First-principles data

With DD-PBE0 on HSE06 geometries, we obtain for a defect pair of substitutional Hf on the Al site and substitutional S on the N site in 2H-aluminum nitride (charge 0, spin 1, about C3v symmetry, nucleus: Al with 3 N at 1.85 to 1.87 Å and 1 S at 2.19 Å, 3.76 Å from the atom with the most spin, mean of 3 alike) (remark: the isotropic part lacks core polarization) a ²⁷Al Fermi contact coupling A_iso of 25.4 MHz and a ²⁷Al dipolar hyperfine coupling b (A_∥ = a_iso + 2b) of 1.97 MHz.